Calculated properties

CH2(a) → CH(a) + H(a) on the Ir(211) facet | harmonic transition-state theory on optB88-vdW//rev-vdW-DF2 (remark: the same calculation in rev-vdW-DF2 missed its lab check on barriers) | log10 kf(200 °C) in s⁻¹: 7.5 | log10 kf(300 °C) in s⁻¹: 8.4 | log10 kf(400 °C) in s⁻¹: 9.0 | log₁₀(k_−1/s⁻¹), reverse step, per site with θ = 1 for each reacting adsorbate, T = 300 °C: 5.3
the reaction CH2CCHCCH2* → CH2CCHCCH* + H* on Al-terminated θ-CuAl2(001) | harmonic transition-state theory on r²SCAN+rVV10//rev-vdW-DF2 (remark: the same calculation in rev-vdW-DF2 missed its lab check on barriers) | log10 kf(200 °C) in s⁻¹: 2.0 | log10 kf(300 °C) in s⁻¹: 3.9 | log10 kf(400 °C) in s⁻¹: 5.3 | log₁₀(k_−1/s⁻¹), reverse step, per site with θ = 1 for each reacting adsorbate, T = 300 °C: 9.2
the reaction Zn(C2H5)2F* → Zn(C2H5)2* + F* on Mo(110) | harmonic transition-state theory on RPBE//rev-vdW-DF2 (remark: a bond is so stretched that an adsorbate may be little more than its pieces; the path may not begin at the reactant's pose; no saddle was found on the path) | log10 kf(200 °C) in s⁻¹: 13.0 | log10 kf(300 °C) in s⁻¹: 13.0 | log10 kf(400 °C) in s⁻¹: 13.1
the reaction Ru(EtCp)(dmpd)* → Ru(dmpd)* + (EtCp)* on Ru(0001) precovered with 7.5 O per nm², 1.59 nm² cell, dmpd: 2,4-dimethylpentadienyl | harmonic transition-state theory on rev-vdW-DF2 (remark: this method missed its lab check on clean surfaces' barriers; DFT didn't follow the whole path; may be too fast, as any rise to the separated fragments isn't counted) | log10 kf(200 °C) in s⁻¹: -2.6 | log10 kf(300 °C) in s⁻¹: 0.1 | log10 kf(400 °C) in s⁻¹: 2.1
NiSi(010) surface step SiH2I(ad) → SiHI(ad) + H(ad) (Ni/Si-terminated, cell edges b < a < c) | harmonic transition-state theory on optB88-vdW//rev-vdW-DF2 (remark: the same calculation in rev-vdW-DF2 missed its lab check on barriers; the barrier may be too low, as DFT didn't follow the whole path) | log10 kf(200 °C) in s⁻¹: 8.5 | log10 kf(300 °C) in s⁻¹: 9.3 | log10 kf(400 °C) in s⁻¹: 9.8 | log₁₀(k_−1/s⁻¹), reverse step, per site with θ = 1 for each reacting adsorbate, T = 300 °C: 4.1
CH3CO(a) → CH2CO(a) + H(a) on the Rh(111) facet | harmonic transition-state theory on optB88-vdW//rev-vdW-DF2 (remark: the same calculation in rev-vdW-DF2 missed its lab check on barriers) | log10 kf(200 °C) in s⁻¹: 4.3 | log10 kf(300 °C) in s⁻¹: 5.6 | log10 kf(400 °C) in s⁻¹: 6.6 | log₁₀(k_−1/s⁻¹), reverse step, per site with θ = 1 for each reacting adsorbate, T = 300 °C: 7.8
reaction Al(CH2CHCH2)(N(CH3)2)2* → Al(N(CH3)2)2* + CH2CHCH2* on Al/Rh-terminated RhAl(110) | harmonic transition-state theory on r²SCAN+rVV10//rev-vdW-DF2 (remark: the same calculation in rev-vdW-DF2 missed its lab check on barriers) | log10 kf(200 °C) in s⁻¹: 7.4 | log10 kf(300 °C) in s⁻¹: 8.5 | log10 kf(400 °C) in s⁻¹: 9.2 | log₁₀(k_−1/s⁻¹), reverse step, per site with θ = 1 for each reacting adsorbate, T = 300 °C: 3.9 | log10 of the reactive uptake coefficient per gas-surface collision at T = 300 °C: 0.0
MoOCl3(a) → MoOCl2(a) + Cl(a) on the Si-terminated (112) face of the tetragonal polymorph of MoSi2 | harmonic transition-state theory on RPBE//rev-vdW-DF2 (remark: it probably has a faster way to split) | log10 kf(200 °C) in s⁻¹: 12.7 | log10 kf(300 °C) in s⁻¹: 12.7 | log10 kf(400 °C) in s⁻¹: 12.6 | log₁₀(k_−1/s⁻¹), reverse step, per site with θ = 1 for each reacting adsorbate, T = 300 °C: 1.9 | log10 of the reactive uptake coefficient per gas-surface collision at T = 300 °C: 0.0